{"formula": "rhombohedral Sn2Pd4MgSr", "sg": "R-3m", "xc": "r2SCAN+D3(BJ)-ATM", "volume [Å³/atom]": 19.8}